Calculated properties

## Mg₂GaSbN₄ [Pmn2₁, orthorhombic], (110) surface
r2SCAN+rVV10 results
E_surf: 1.61 J m-2

## GaAlO2 [R-3m], (0001) surface
r²SCAN results
E_surf: 0.85 J m-2

## LiGe₂N₃ [Cmc2₁, orthorhombic], (110) surface
r²SCAN results
E_surf: 1.52 J m-2

## LuSiB [P6̄m2, hexagonal], (101̄1) surface
r²SCAN results
E_surf: 1.48 J m-2

## Ti₃GaC [Cmcm, orthorhombic], (001) surface
GGA-PBEsol results
E_surf: 2.34 J m-2

## CeIrGe [Pnma, orthorhombic], (100) surface
r²SCAN results
E_surf: 1.26 J m-2

## Cu2ZnGeSe4 [I-4], (112) surface
r2SCAN+rVV10 results
remark: may be polar
E_surf: 0.63 J m-2

## Ta₃Sb [Pm3̄n, cubic], (211) surface
r2SCAN+rVV10 results
E_surf: 2.37 J m-2

## NiTeO3 [Pnma], (001) surface
r2SCAN+U results
E_surf: 0.43 J m-2

## Li₂BaPt₃ [P6/mmm, hexagonal], (0001) surface
r²SCAN results
E_surf: 0.98 J m-2

## Ti2GaO [P63/mmc], (10-11) surface
r²SCAN results
E_surf: 1.44 J m-2

## Zr₂SbP [P6₃/mmc, hexagonal], (202̄1) surface
r²SCAN results
E_surf: 1.38 J m-2

## Zr2V3Si4 [Pnma], (301) surface
r²SCAN results
E_surf: 2.38 J m-2

## calcium scandium oxide [Pnma, orthorhombic], (001) surface
r²SCAN results
E_surf: 1.20 J m-2

## ZrMo2Al4 [I4/mmm], (321) surface
r²SCAN results
E_surf: 2.15 J m-2

## PaZr2 [P-6m2], (11-22) surface
r2SCAN+rVV10 results
E_surf: 1.82 J m-2